LiTaRhTl [F-43m, cubic] / vdW-DF-C09 / ΔH_f: -0.08 eV per atom
Be8HfZr3 [Fmmm] / PET-MAD-S 1.6 (machine-learned potential) / ΔH_f: -0.20 eV per atom
Ca3Se2S [Pm, monoclinic] / PBEsol / ΔH_f: -1.88 eV per atom
PdPtNi2Ge2 [P4mm, tetragonal] / SCAN+rVV10 (remark: doubtful: it includes the strain energy of another functional's geometry) / ΔH_f: -0.50 eV per atom
LaPd2Sb [Fm-3m, cubic] / mBEEF / ΔH_f: -0.90 eV per atom
Nb4Ga2GeC [P-3m1, trigonal] / SevenNet-l3i5 (machine-learned potential) (remark: doubtful: it relaxed to a cell whose proportions differ from the given one's by over 8%) / ΔH_f: -0.38 eV per atom
tungsten sulfoselenide [Imm2, orthorhombic] / BEEF-vdW (remark: doubtful: it includes the strain energy of another functional's geometry) / ΔH_f: -0.64 eV per atom
MnIr4Ge6 [I-42m, tetragonal] / vdW-DF-cx (remark: not the ground state; doubtful: it includes the strain energy of another functional's geometry) / ΔH_f: -0.20 eV per atom
Ir2Cu3Al3 [P3m1, trigonal] / PBEsol / ΔH_f: -0.34 eV per atom
SrY2Se4 [P2/m] / LDA (remark: doubtful: it includes the strain energy of another functional's geometry) / ΔH_f: -1.95 eV per atom
Mg2Cd4Se5S [P1, triclinic] / vdW-DF (remark: doubtful: it includes the strain energy of another functional's geometry) / ΔH_f: -0.92 eV per atom
Nb3Mo3PbGe [R3, rhombohedral] / r²SCAN+rVV10 / ΔH_f: -0.09 eV per atom